Simulation summary

DFT (r2SCAN) predicts that Ga on Zr's site next to interstitial F in monoclinic ZrO2 (space group P21/c) (charge -2, on the O site with 3 Zr at 2.05 to 2.16 Å) has a mean Bader charge per atom for 2 O atoms lying 3.8 Å from the defect center of -1.34 e, an atoms-in-molecules (AIM) charge of one zirconium atom 3.9 Å from the defect's center of 2.66 e, an atoms-in-molecules (AIM) charge of one oxygen atom 4.0 Å from the defect's center of -1.37 e and an atoms-in-molecules (AIM) charge of one zirconium atom 4.5 Å from the defect's center of 2.65 e.
rev-vdW-DF2 predicts that N2O adsorbed on Ru(0001) precovered with 1.9 chd per nm² (1.59 nm² cell, chd: 1,3-cyclohexadiene) has a q_ads (Bader) of -1.29 e, a ΔWF on adsorption of 0.15 eV and a maximum harmonic vibrational wavenumber of the adsorbate of 857 cm⁻¹.
DFT (r2SCAN) gives Zn_i at the 90° Ga-core Shockley partial in cubic GaSb (space group F-43m) (Burgers vector 1/6⟨112⟩, line along ⟨110⟩, glide plane (111), core structure: glide set, with the double-period reconstruction, one defect per 17.3 Å of line) a dNN(Zn) at the dislocation core, q = 0 of 2.64 Å, a Löwdin Q(Zn), core site, charge state 0 of 1.17 e, a core-centre distance of the minimum-energy site, charge 0 of 3.4 Å and a ΔV/V (Voronoi) of its most favorable site in the clean core (q = 0) of 2.7 %.
transition-state theory on r²SCAN+rVV10 predicts that one Kr atom in amorphous SnO2 (at one cell's bottleneck, in a ring of 5 Sn and 5 O atoms, centred 1.56 Å from the nearest atom of the undisturbed glass, closest contact Kr to O 2.45 Å) (remark: not checked against measurements; a learned potential made the glass; bonds of the glass change; a lower path may be missing; uncertain by an order of magnitude or more; a real film may be far more permeable) has a common logarithm of that cell's permeation coefficient in mol/(m s Pa) for a dilute gas at 25 °C of -116.0, a common logarithm of that cell's permeation coefficient in mol/(m s Pa) for a dilute gas at 200 °C of -78.5 and a common logarithm of that cell's permeation coefficient in mol/(m s Pa) for a dilute gas at 400 °C of -59.6.
hybrid DFT (HSE06) gives interstitial oxygen near the interface between amorphous Al2O3 and the underlying amorphous In3GaZn2O8 (a-Al2O3, 1.4 Å from interface 2, neighbours 1 Al + 2 O at q = +2, 3 Al + 1 In at q = -2) (remark: one site in one model; includes a wider rearrangement of the stack; this method missed its lab check; includes rebonding) an offset ΔQ of the potential energy minima in the configuration coordinate diagram, 0/-2 of 12.9 amu^½ Å.
PBEsol + non-self-consistent spin-orbit coupling on rescaled r²SCAN geometries predicts that a freestanding (0001) thin film (t = 1.28 nm) of hexagonal WC (space group P-6m2) (9 atomic layers, W-terminated on both sides, ordered N adlayer of 6.8 atoms/nm² on the top surface, T = 300 K, transport along [1-100]) (remark: not checked against measurements) has a conductance per unit width in the ballistic limit of 7.67 G₀/nm, an area-normalized ballistic conductance of 0.467 ×10¹⁵ S/m², a conductance per unit cross section relative to bulk in the ballistic limit of 1.57, a ratio of electrical conductivity to that of the bulk for a common constant relaxation time of 1.33 and a fraction of the adsorbate-free film's ballistic conductance along the same lattice direction of 1.09.
hybrid DFT (HSE06) gives a La–La defect pair (La_Hf–La_Hf) in monoclinic HfO2 (space group P21/c) (charge -1, spin 1/2, about C1 symmetry, nucleus: O with 3 Hf at 2.06 to 2.13 Å, 2.51 Å from the atom with the most spin) (remark: this charge is never the stable one) a ¹⁷O A-tensor eigenvalue of smallest magnitude of -4.49 MHz, a ¹⁷O A-tensor eigenvalue of intermediate magnitude of -4.56 MHz, a ¹⁷O HFC principal value Aii (greatest in magnitude) of -45.2 MHz and a core contribution to the ¹⁷O Fermi contact term of 11.2 MHz.
DFT (LDA) gives WSSe bilayer undergoing AbA BcB → AbA CaC interlayer sliding, layers S-W-Se (lower) and Se-W-S (upper) counted from the bottom (layers pressed together at 2 GPa, registry given from bottom to top, anions as capital letters) (remark: the same calculation in r2SCAN+rVV10 missed its lab check) a shear domain wall width (Frenkel-Kontorova model) of 3.03 nm.
rev-vdW-DF2 predicts that an ordered monolayer of the amine C4H11N (R-NH2 → RNH2*, R = butyl) on bare α-Al2O3(1-102) slab (molecular coverage 2.74 nm⁻², 2 per periodic cell) (remark: this kind of calculation missed its lab check; such changes were mostly too negative) has a work function change upon coating (vacuum level shift, no band bending) of -1.87 eV.
harmonic transition-state theory on r²SCAN+rVV10//rev-vdW-DF2 predicts that Al(CH3)2Cl* dissociation to Al(CH3)2* and Cl* on the Al/Rh-terminated RhAl(110) surface at a preadsorbed PF3 coverage of 3.0 nm⁻² (surface cell area 1.01 nm²) (remark: the same calculation in rev-vdW-DF2 missed its lab check on clean surfaces' barriers; the saddle has no imaginary mode on a rigid slab; may be too fast, as any rise to the separated fragments isn't counted) has a log₁₀ of the forward rate constant kf (s⁻¹) at 200 °C of 9.9, a log₁₀ of the forward rate constant kf (s⁻¹) at 300 °C of 10.4, a log₁₀ of the forward rate constant kf (s⁻¹) at 400 °C of 10.8 and a log10 of the reactive sticking probability at 300 °C, assuming no blocking by the layer of 0.0.
RPBE//r²SCAN+rVV10 gives the reaction O-GeMe3* + O3 → O-GeMe2(OOOMe)* (oxidant's insertion; following O-H* + GeMe4 → O-GeMe3* + CH4; the grafted Ge is bonded to one O of the surface) on α-cristobalite SiO2(101) with 4.9 single silanols per nm² (1.63 nm² cell) (remark: not checked against measurements) a binding energy before reaction (negative if bound) of 0.12 eV, a reaction energy from separated reactants to product of -1.52 eV and a reaction energy at the most stable site found, from separated reactants to product of -1.92 eV.
DFT (r2SCAN) predicts that Mg on Si's site next to a vacancy of C in 4H-SiC (space group P63mc) (4H polytype, charge -2, Cs symmetry, local vibrational mode: the 3rd highest of 3, mostly of atoms other than the defect's Mg, in a phonon gap) has a lower of the kinetic energy distribution (KED) fractions for the 2 carbon atoms 2.10 Å from the defect's magnesium of 0.02.
r²SCAN on HSE06 geometries predicts that Na at a substitutional site (Na_C) in cubic C (space group Fd-3m) (charge 0, spin 3/2, about Td symmetry, nucleus: C with 4 C at 1.52 to 1.55 Å, 2.28 Å from the atom with the most spin, mean of 12 alike) (remark: in a test radical the isotropic part was over 25% off the all-electron value) has an A_iso(¹³C) of 12.9 MHz and a dipolar part of the ¹³C hyperfine interaction, (A∥ − A_iso)/2 of 1.65 MHz.
LC-ωPBE-D3(BJ)/SMD//B3LYP-D4 predicts that the aqueous cleavage of the Si-O bond of Si(OH)3-OAl(OH)3⁻ (a cluster model of a silicate of Al) by water (helped by H3PO4) (3 further explicit waters, etchant at 1 mol/L, associative path) (remark: this method missed its lab check; includes the metal's uptake of water; the metal may hold too few waters; forms with a further bridge, which can be much lower, were left out) has a free energy of the pre-reaction complex with respect to the isolated reactants at 25 °C of -15.8 kJ mol⁻¹ and a relative Gibbs energy of the post-reaction complex (25 °C, separated reactants as zero) of -6.7 kJ mol⁻¹.
DFT (r2SCAN) predicts that cubic TaN (100) (space group Fm-3m) (one face of the 15.4 Å slab cut with a step profile, in-plane cell lengths 3.11 and 6.22 Å, Ta lying 1.06 Å inward of that face's outermost atom) (remark: in r2SCAN the structure is unstable, or nearly so, even before it's strained; may depend on the slab's thickness; r2SCAN probably overstates the clean faces' magnetism; the clean faces are a reconstruction, which may need heat to form; the slab has begun to turn into another phase) has a QTAIM atomic charge of 2.41 e and a minimum Ta-N distance of 1.884 Å.
r²SCAN-D4//ωB97X-D3(BJ) predicts that gas-phase HI activation by Pt(CH3)2(CO)2 through oxidative addition to yield PtH(CH3)2I(CO)2 (remark: the same calculation in ωB97M-V missed its lab check on activation energies) has an activation enthalpy at 298 K relative to the separated reactants on the singlet surface of 61.6 kJ mol⁻¹.